According to PBEsol, Cu2HgTiS4 (I-42m) has a me* of 0.64 mₑ. According to r2SCAN, RbClF (I4/mmm) has a me* of 1.78 mₑ.